As measured, HfSiO4 (I41/a) has a = 4.719, c = 10.433 Å (scheelite type) and a density of 7.76 g/cm³ (scheelite type).
Task: estimate the GGA-PBE result for scheelite-type hafnium orthosilicate [#88].
Answer: cell length a 4.747 Å, cell length c 10.52 Å, density 7.583 g cm⁻³, mean nearest-neighbour distance 1.745 Å and shortest interatomic distance d_min 1.667 Å